Q: What does LC-ωPBE-D3(BJ)/SMD//B3LYP-D4 give for the Si etch reaction in which HF(aq) and H3O⁺(aq) cleave the Si-Si bond of the model cluster SiH2(OH)-SiH3 (associative mechanism, 3 additional explicit waters, preformed etchant complex at 1 mol/L) (remark: this method missed its lab check)?
A: The ΔG‡ at 25 °C (maximum rise in G from the reactants or any prior minimum) is 119.7 kJ mol⁻¹ and the log10(k_Eyring/s⁻¹) per bond at 25 °C with 1 mol/L pre-associated etchant is -8.2.

Task: estimate the PBE0-D3(BJ)/SMD//B3LYP-D4 result for Si-Si oxidation in the Si(SiH3)F2-SiH3 silicon cluster model by H2O2(aq) (stepwise oxidative pathway, 1 M etchant, 4 added explicit waters) (remark: this method missed its lab check).
Answer: ΔG‡ at 25 °C (maximum rise in G from the reactants or any prior minimum) 45.7 kJ mol⁻¹ and lg(k/s⁻¹) per bond from Eyring theory at 25 °C and c(etchant) = 1 mol/L 4.8